* PtHfS4 (P2/m): DFT-LDA (remark: doubtful: it includes the strain energy of another functional's geometry) E_f -1.02 eV per atom
* ReW2TaS8 (P2/m): rev-vdW-DF2 E_f -0.72 eV per atom
* Cu2PbSnTe4 (I-4): DFT (PBE) (remark: doubtful: it includes the strain energy of another functional's geometry) E_f -0.10 eV per atom
* AgCs2AsCl6 (P4/mmm): PET-MAD-S 1.6 (machine-learned potential) E_f -1.39 eV per atom
* AlNi2Mo (Fm-3m): DFT-LDA E_f -0.22 eV per atom
* Ti3W3Al2C4 (P3m1): MACE-MPA-0 (machine-learned potential) E_f -0.46 eV per atom
* Hg4S2SeTe (P3m1), P3m1 order with 20% unlike pairs: DFT (PBEsol) (remark: doubtful) E_f -0.14 eV per atom
* Al2In2AsSb3 (Imm2): PET-OMat-S (machine-learned potential) E_f 0.04 eV per atom
* InB3N4 (C2/m): r2SCAN+rVV10 (remark: doubtful: it includes the strain energy of another functional's geometry) E_f -0.73 eV per atom
* ordered Sc0.6In0.4N (R-3m): DFT (PBE) (remark: doubtful: it includes the strain energy of another functional's geometry) E_f -1.03 eV per atom
* divanadium carbide (V2C) (Fd-3m): DFT (PBE) (remark: doubtful: it includes the strain energy of another functional's geometry) E_f -0.41 eV per atom [expt.: V2C (phase not stated): formation enthalpy -146 kJ/mol (298 K)]
* ordered NiGe0.25Si0.75 (Pm): RPBE (remark: doubtful: it includes the strain energy of another functional's geometry) E_f -0.38 eV per atom
* europium sulfide (EuS) (Fm-3m): DFT (PBEsol) E_f -2.27 eV per atom [expt.: formation enthalpy -443.5 kJ/mol]
* Ga4Au3Ba (P4/mmm): PET-OMat-S (machine-learned potential) E_f -0.47 eV per atom
* PbGaTi6 (P-6m2): DFT (PBE) E_f -0.17 eV per atom
* Nb2V2ZrN5 (Imm2): DFT-LDA (remark: doubtful: it includes the strain energy of another functional's geometry) E_f -1.72 eV per atom